The (210) surface plane of pyrophosphoryl fluoride (Pcca, No. 54) was studied in r2SCAN+rVV10, where its γ_surf equals 0.12 J m-2.
Within r2SCAN, Sc6AsTe2 (P-62m, No. 189) (non-spin-polarized) is found to have a modulus of rigidity (G) of 54.2 GPa and an E of 133 GPa.
Within r2SCAN, Ca2Au4Ga3 (Cmce, No. 64) is found to have a calculated band gap of 0.00 eV.
Within r2SCAN, Ir3Ge (I4/mcm, No. 140) is found to have an average volume per atom of 14.3 Å^3/atom.
Within diffusion Monte Carlo on cohesion (with LDA's fixed nodes), SbSiTe3 (R-3, No. 148) is found to have a cohesive energy E_coh from diffusion quantum Monte Carlo of 3.00 eV per atom.
Within r2SCAN, Ti4C3N (R-3m, No. 166) is found to have a crystallographic density Dx of 5.03 g/cm^3, an energy relative to competing phases of 6 meV atom⁻¹, a cohesive energy of 7.04 eV per atom and a density of states at the Fermi energy of 0.18 per eV per atom.
Fe8Ga (R-3, No. 148) (double counting: fixed, bands: r2scan, kelvin: 600) was studied in r2SCAN+DMFT at 600 K with a fixed double counting, paramagnetic, where its DMFT spectral gap in the paramagnetic state equals 0.0 eV, its long-time local moment from DMFT equals 1.81 Bohr magnetons and its maximum DMFT instantaneous local moment √⟨m_z²⟩ equals 2.35 Bohr magnetons.
Within r2SCAN, LiZnP (F-43m) (gap: HSE06, wavelength: 589, thickness: 500) is found to have a calculated Kane energy at the minimum direct band gap of 12.11 eV.
Within PBEsol, Sc3Co2 (C2/m, No. 12) is found to have a modulus of rigidity (G) of 25 GPa and an E of 70 GPa.
Bi3SbO7 (P-1, No. 2) was studied in r2SCAN+rVV10, where its crystallographic density Dx equals 8.79 g/cm^3, its energy relative to competing phases equals -10 meV atom⁻¹ and its cohesive energy equals 4.21 eV per atom.
The (3-1-21) surface plane of Mn3FeSi4 (R3, No. 146) was studied in r2SCAN, where its γ_surf equals 1.89 J m-2.
Within PBEsol+DMFT at 600 K with a fixed double counting, full-Heusler Co2FeAl is found to have a magnetic-ion character at the poorer band edge in DMFT, set to 0 if gapless or if a wide band determines the gap of 0.00 %.
Within r2SCAN+U+rVV10, NbVCl6 (P-31m, No. 162) is found to have an average sound velocity vm of 1.87 km/s, a maximum sound velocity over all directions of 4.92 km/s, a slowest speed of sound in any crystal direction of 1.30 km/s, a polycrystalline specific acoustic impedance ρv_L of 9.3 MRayl and a κ_min (Cahill, 300 K) of 0.43 W/(m·K).
Cs2Pd2RhSe4 (Fmmm, No. 69) was studied in HSE06, where its average volume per atom equals 30.1 Å^3/atom.
Within HSE06, Mn2Ti3O8 (R-3m) is found to have a calculated band gap of 2.97 eV.
Within r2SCAN+rVV10, the (001) surface plane of PbNdO (P4/nmm, No. 129) is found to have a γ_surf of 0.97 J m-2.